Calculated properties

PBE predicts that Ba2TiSnO6 (Pmm2) has a lowest optical-branch frequency at the BZ center (negative for an imaginary mode) of -232.6 cm^-1, a direction-averaged optical dielectric constant of 5.192 and a direction-averaged n(0) of 2.279.